Calculated properties

Q: What does r²SCAN-D4/SMD//B3LYP-D4 with no outer waters and a literature proton hydration energy give for the aqueous half-reaction [Co(C2H4NO2)(H2O)4]²⁺ + e⁻ ⇌ [Co(C2H4NO2)(H2O)4]⁺ (ligand, in any protonation state: glycinate) (remark: the same calculation in ωB97M-V/SMD missed its lab check; the method's mean absolute error on like measurements is 0.26 V)?
A: The standard reduction potential vs. SHE is 0.97 V.

Q: What does r²SCAN+rVV10 give for the polar Pca2₁ phase of ZrO2 with 6.25 cat.% La and 6.25 cat.% Ta (fully relaxed (zero stress), one Zr28La2Ta2O64 SQS realization, single ferroelectric domain, Voigt axes 1 ∥ long lattice vector and 3 ∥ P counted from fluorite) (remark: not checked against measurements)?
A: The stiffness matrix element C11 is 342 GPa, the stiffness matrix element C22 is 374 GPa, the stiffness matrix element C33 is 351 GPa, the stiffness matrix element C23 is 126 GPa, the stiffness matrix element C13 is 104 GPa and the stiffness matrix element C12 is 138 GPa.

Q: What does r2SCAN give for w-Al0.75Sc0.25N:Ga with Ga at 8.33% of cation sites ((0001) film, 0% epitaxial strain, one Al32Sc12Ga4N48 SQS supercell) (remark: not checked against measurements)?
A: The a-axis lattice parameter is 3.227 Å and the c-axis length is 5.038 Å.

Task: estimate the RPBE//rev-vdW-DF2 result for atomic nitrogen adsorbed as a layer on Si-terminated NbSi2(10-12) (slab cell with a surface area of 1.53 nm²) (remark: not checked against measurements; the surface itself rearranges; at best metastable in rev-vdW-DF2).
Answer: ΔEf per adsorbate at 12.4 nm^-2 vs. N2(g), mean -0.34 eV

Q: What does PBE0-D3(BJ) give for the gas-phase reaction ZnCpMe → ZnMe + Cp (remark: not checked against measurements)?
A: The bond dissociation enthalpy, ΔH_298 is 291.4 kJ/mol and the reaction entropy at 298 K and 1 bar is 185 J/(mol K).

Q: What does CCSD(T)//ωB97X-D3(BJ) give for gaseous IrOBr4 (name: tetrabromooxoiridium) (remark: not checked against measurements)?
A: The AIE (cation rearranges) is 9.15 eV, the EA_v is 3.74 eV and the adiabatic electron affinity (EA_a) is 4.39 eV.

Task: estimate the HSE06-D3(BJ)//r²SCAN+rVV10 result for the reaction NH3(g) → NH2* + H* (dissociative adsorption; NH2 goes to the Ga atom and H to the N atom) at two bonded surface atoms (bare Ga and bare N) on clean (10-10) surface of Al0.5Ga0.5N (in-plane supercell area 1.27 nm²) (remark: r2SCAN+rVV10 missed its lab check on barriers; one random arrangement of the alloy; the adsorbed state is at another site).
Answer: activation energy from the adsorbed state 1.16 eV

Task: estimate the harmonic transition-state theory on RPBE//rev-vdW-DF2 result for the surface reaction Al(CH3)2BrCl* + TiBr3* → Ti(CH3)Br3* + Al(CH3)BrCl* on the Al-terminated γ-TiAl(110) surface (remark: only an estimate, as no saddle converged; further bonds break past the saddle).
Answer: log10(k_rev/s⁻¹) at 300 °C, per site at unit coverages 1.1

Task: estimate the r²SCAN+rVV10 result for antipolar o-HfO2 (Pbca) with 3.12% Ba cation substitution compensated by 1.56% vacancies on the O sublattice (fully relaxed, single Hf31BaO63 SQS) (remark: not checked against measurements).
Answer: pseudocubic lattice parameter, shortest axis 4.995 Å, intermediate pseudo-cubic cell parameter 5.081 Å and pseudocubic long-axis length 5.245 Å

Q: What does r²SCAN with semicore states give for the 72 Ga atoms in amorphous Ga2O3 (defect-free, quenched sample 4) (remark: such values missed their lab check; a learned potential made the glass)?
A: The mean absolute ⁷¹Ga quadrupolar coupling constant C_Q over all sites is 17.4 MHz, the mean absolute ⁷¹Ga quadrupolar coupling constant C_Q over the 34 sites coordinated by 4 O atoms is 17.6 MHz, the mean absolute ⁷¹Ga quadrupolar coupling constant C_Q over the 33 sites coordinated by 5 O atoms is 17.5 MHz and the mean absolute ⁷¹Ga quadrupolar coupling constant C_Q over the 5 sites coordinated by 6 O atoms is 16.2 MHz.

Task: estimate the HSE06 (partly with r²SCAN force constants) + T-matrix result for substitutional Sn on the In site in zinc-blende indium arsenide in F-43m (in the q = +1 charge state) (remark: not checked against measurements; the defect's scattering is probably a little low; a weak resonance can come from the cell's size).
Answer: resonant frequency of phonon–defect scattering 2.4 THz

Task: estimate the a mean-field microkinetic model on optB88-vdW//rev-vdW-DF2 (worse than guessing on published processes) result for thermal ALD of RhAl on Al/Rh-terminated RhAl(110) from RhCp(CO)2, then Al(CH3)2Cl, then H2 (doses: 10 Pa for 2 s then 100 Pa for 10 s then 100 Pa for 10 s, with 5 s purges) (remark: this model missed its lab check; the model has no sink for the precursor's carbon, so any that stays limits growth; self-limited growth; the cycles swing, perhaps falsely, and their mean is taken).
Answer: net number of Al atoms deposited per unit area per cycle at 300 °C 5.0 atoms/nm² and net number of Rh atoms deposited per unit area per cycle at 300 °C 4.8 atoms/nm²

Task: estimate the optB88-vdW//rev-vdW-DF2 result for the surface step SiH3CH3(ads) → CH3(ads) + SiH3(ads) on CsCl-structured RuSi(110) with mixed Ru/Si termination (remark: the same calculation in rev-vdW-DF2 missed its lab check; it probably has a faster way to split).
Answer: activation energy from the adsorbed reactant 1.36 eV and transition-state level on the energy profile, with the gas-phase reactant as zero -0.11 eV

Q: What does r2SCAN give for substitutional Ga on the Si site in 4H-silicon carbide (4H polytype, charge -1, on the Si site with 4 C at 1.89 to 1.90 Å, atom: C with 3 Si at 1.84 to 1.85 Å and 1 Ga at 2.00 Å, 2.0 Å from the defect)?
A: The QTAIM atomic charge of C in the ground state is -2.56 e and the shift in the QTAIM atomic charge of C from its value in the defect-free crystal is 0.21 e.

Task: estimate the HSE06 result for cerium-doped HfO2 in the polar Pca2_1 phase, Ce on 18.8% of cation sites (fully relaxed, single Hf26Ce6O64 SQS) (remark: not checked against measurements).
Answer: direction-averaged optical permittivity 4.64

Q: What does detailed balance with unit sticking on r²SCAN+rVV10//rev-vdW-DF2 give for cyclo[C(C(CH2)(CH3))CHCHC(CH3)CHCH] adsorbed on Ru(10-11) (remark: the same calculation in rev-vdW-DF2 missed its lab check on binding energies)?
A: The log10 k_des (s⁻¹) at 200 °C is -30.3, the log10 k_des (s⁻¹) at 300 °C is -21.5 and the log10 k_des (s⁻¹) at 400 °C is -15.3.

Q: What does a collision-limit estimate on ωB97M-V//PBE0-D3(BJ) give for the gas-phase reaction PMe2(NH2) → PMe2 + NH2 (remark: not checked against measurements)?
A: The upper limit of log10 k∞ (k∞ in s⁻¹) at 200 °C is -19.8, the upper limit of log10 k∞ (k∞ in s⁻¹) at 300 °C is -13.2 and the upper limit of log10 k∞ (k∞ in s⁻¹) at 400 °C is -8.5.

Q: What does HSE06 ΔSCF on r²SCAN+rVV10 geometries give for a surface Ga atom (bonded to 4 O; 4.7 Å below the adsorbate-free surface's top heavy atom) beside intact adsorbed TaCl5 on amorphous InGaZnO4 with 6.9 OH groups/nm² (0.86 nm⁻² coverage) (remark: its lab check passed, but had no case like this; one small patch, and a learned potential made the glass; the surface is metastable, as it has a lower form; at best metastable, as a reacted form is lower; a bond of the surface opens)?
A: The Ga 2p3/2 binding energy shift relative to the substrate peak is -0.13 eV.

Task: estimate the r²SCAN+rVV10 result for the reaction SiH2Br2(g) → SiH2Br* + Br* (dissociative adsorption) at two bonded surface atoms (bare Si and bare Si) on Si(110) with all other surface sites terminated by H (A_cell = 1.25 nm²) (remark: not checked against measurements).
Answer: reactant Ead (negative for exothermic adsorption) -0.51 eV and final-state energy referenced to the separated reactants -2.57 eV

Q: What does HSE06 give for H_i defect in amorphous In-Ga-Zn oxide, cation ratio In:Ga:Zn = 3:2:1 (remark: a learned potential made the glass; not checked against measurements; the RPA puts such levels lower in energy)?
A: The standard deviation of ε(+1/-1) across sites (hydride only for q = -1) is 0.16 eV.

Q: What does r²SCAN with half a core hole give for an O atom (neighbours Zn at 1.96 Å (which has 4 O), Zn at 2.02 Å (5 O), In at 2.13 Å (6 O), In at 2.16 Å (6 O)) in a-In–Ga–Zn–O with cation ratio In:Ga:Zn = 5:1:3 (quenched, defect-free, sample ID 2, 1 eV broadening applied, energy calibrant: measured ZnO peak) (remark: not checked against measurements; a learned potential made the glass)?
A: The height of the only peak in the O K-edge absorption cross-section is 1.21 Mb.

Task: estimate the rev-vdW-DF2 result for copper replacing one tantalum atom 3.3 Å below the nitrogen-terminated (10-11) face of ε-phase TaN (remark: this method missed its lab check on pure metals).
Answer: substitution energy of Cu for Ta relative to bulk Cu and bulk Ta 3.72 eV

Task: estimate the B2GP-PLYP-D3(BJ)//ωB97X-D3(BJ) result for the gas-phase dissociative electron attachment e⁻ + AlMe2(OMe) → AlMe2⁻ + OCH3 (remark: not checked against measurements).
Answer: 0 K thermochemical threshold energy 4.21 eV

Q: What does RPBE//r²SCAN+rVV10 give for the reaction HF(g) → HF(surface, split or whole) on AlN(10-10), with one F on each top Al and one H on each top N, after adsorbing 4.3 HF per nm² (0.93 nm² cell) (remark: not checked against measurements; a rebuilt layer, which a real surface needn't reach)?
A: The mean ΔE_rxn from zero up to this coverage is -0.78 eV and the mean reaction energy between 2.2 nm⁻² and this coverage is -0.88 eV.

Task: estimate the PBE0-D3(BJ) result for the gas-phase reaction SiMe3(NHSiMe3) + HF → SiMe3F + SiMe3(NH2).
Answer: imaginary frequency of the transition state (absolute value) 327 cm^-1, breaking F-H bond length in the transition state 1.404 Å, breaking Si-N bond length in the transition state 1.884 Å, N-H distance of the forming bond at the TS 1.095 Å and Si-F distance of the forming bond at the TS 2.184 Å

Task: estimate the r²SCAN+rVV10 result for the etch step *IrF5 + *F → IrF6(g) (the Ir is an adatom, and takes F from the terrace) on Ir(111) bearing 1.0 terrace F per nm² (1.02 nm² slab cell) (remark: not checked against measurements).
Answer: reaction energy to the adsorbed product in its lowest form found 0.69 eV

Task: estimate the binary-encounter-Bethe (BEB) theory on Hartree-Fock orbitals with an ωB97M-V threshold result for gaseous HfCl3(NMe2) (name: trichloro(dimethylamido)hafnium) (remark: not checked against measurements; Hartree-Fock's electronic state may differ from DFT's).
Answer: maximum total ionisation cross section by electron impact 19.8 Å² and electron energy E_max at peak ionization cross section 74 eV

Q: What does r²SCAN+rVV10//rev-vdW-DF2 give for the reaction NH* + O* → OH* + N* on Si-terminated hexagonal MoSi2(10-11) (remark: the same calculation in rev-vdW-DF2 missed its lab check)?
A: The transition-state energy relative to the separately adsorbed reactants is 1.01 eV.

Q: What does HSE06 on r²SCAN geometries give for SiGe (F-43m) with Tl on 3.12% of the Si sites (7.3×10²⁰ cm⁻³) (ordered alloy, periodic array of neutral dopants, at the undoped r2SCAN lattice, no spin-orbit coupling) (remark: not checked against measurements)?
A: The penetration of the Fermi level into the valence band of the impurity-free host with as many holes in a uniform negative background is 0.295 eV.

Task: estimate the ωB97M-V//ωB97X-D3(BJ) result for the gas-phase dissociative electron attachment e⁻ + MoMeCl5 → MoCl5⁻ + CH3 (remark: not checked against measurements; far from the other functionals).
Answer: 0 K thermochemical threshold energy -4.07 eV

Task: estimate the r²SCAN+rVV10 result for SiMe2(NMe2)2 adsorbed on a free monolayer of MoS2, with one top S in 16 missing (intact molecule, surface coverage 0.72 nm^-2) (remark: not checked against measurements).
Answer: E_ads (negative for stable adsorption) -0.61 eV

Q: What does r²SCAN+rVV10 give for an As• defect bonded to one each of Al, Ga and In near the Al2O3/In0.5Ga0.5As(001) (As-terminated) interface (1.0 Å into the In0.5Ga0.5As from interface 2, the lower As-terminated (001) face of In0.5Ga0.5As against Al2O3, total charge 0, reaction: As• + H2 → As-H + H) (remark: one path at one site in one model; the released atom ends up bonded, not free; not checked against measurements)?
A: The forward barrier height is 0.78 eV.